Simulation summary

compound; space group; case; functional; longest Pt bond length in the first coordination shell [Å]; lattice strain perpendicular to the (010) planes [%]
FePtPdNi; Pmmm, orthorhombic; -3% biaxial strain in the (010) plane; DFT (PBEsol); 2.691; 3.400